DFT results

With DFT (PBE), we obtain for La4Y2O9 in C2/m (at 10 GPa) a computed minimum direct band gap of 3.930 eV. With PW91, we obtain for Pt2LaZn in No. 123 a Debye characteristic temperature from elastic data of 182.8 K. With DFT (PBEsol), we obtain for BaSrZr2O6 in No. 25 a calculated density of 5.806 g/cm3, a nearest-neighbor distance averaged over all atoms of 2.212 Å, a lattice parameter along the a axis of 4.156 Å, a b-axis lattice constant of 8.306 Å, a unit-cell parameter c of 4.171 Å and a closest interatomic contact involving zirconium of 2.045 Å. Calculations on NaNdS2 in No. 166 with DFT (PBE) (remark: without LO-TO splitting) yield a highest-frequency Γ mode without LO–TO splitting of 243 cm⁻¹. With MS2, we obtain for Ti5C2N3 in R-3m a density of electronic states g(E) within roughly 0.2 eV on either side of the Fermi level of 0.309 states/eV per atom. With PET-OMat-S (machine-learned potential), we obtain for ScIn2AlN4 in No. 5 a highest phonon frequency at q = 0 for the cell used in the calculation of 634.5 cm⁻¹ and a relative energy E_rel (reference: Pmmm ordering) of -21.72 meV atom⁻¹. With r²SCAN+D3(BJ), we obtain for NdAuPb in No. 186 (remark: doubtful: it includes the strain energy of another functional's geometry) a formation energy of -0.74 eV atom⁻¹. With DFT (PBE), we obtain for CoRu3Si4 in No. 6 (under 8 GPa pressure) a magnetic moment of 0.05 μB/atom. With DFT (PBE), we obtain for a sheet of NbWZrS6 a density of electronic states g(E) within roughly 0.2 eV on either side of the Fermi level of 0.473 states/eV per atom. Calculations on Nb3MoS5Se3 in No. 8 with GFN1-xTB (tight binding) (remark: doubtful: it relaxed to a cell whose proportions differ from the given one's by over 8%; without LO-TO splitting) yield a highest-frequency Γ mode without LO–TO splitting of 333 cm⁻¹. Calculations on BeCd2HgTe4 in Pm with PET-MAD-S 1.6 (machine-learned potential) yield a formation energy of -0.44 eV atom⁻¹. With LAK, we obtain for MoSb2 in No. 58 a density of electronic states g(E) within roughly 0.4 eV on either side of the Fermi level of 0.707 states/eV per atom.